formula & case & method & remark & result \\
\hline
pristine (10$\bar{1}$0) surface of wurtzite ZnO & ordered monolayer of the phosphonic acid C6H2F5O3P (R-PO(OH)2 → RPO3H* + H*, R = pentafluorophenyl, H* on a surface anion), 2.98 molecules per nm², 1 per cell & rev-vdW-DF2 & - & mean number of bonds to the surface 2 per molecule; mean bond length from the molecule's O to the surface's Zn 1.96 Å \\
bare Ag(111) surface & ordered monolayer of the carboxylic acid C7HF5O2 (R-COOH → RCOO* + ½ H2, R = pentafluorophenyl), 3.47 molecules per nm², 2 per cell & rev-vdW-DF2 & - & mean number of bonds to the surface 3 per molecule; mean bond length from the molecule's O to the surface's Ag 2.39 Å \\
bare Ir(111) surface & ordered monolayer of the amine C6H7N (R-NH2 → RNH2*, R = phenyl), 5.24 molecules per nm², 2 per cell & rev-vdW-DF2 & not every molecule is bonded to the surface & mean number of bonds to the surface 0.5 per molecule; bond length from the molecule's N to the surface's Ir 2.21 Å \\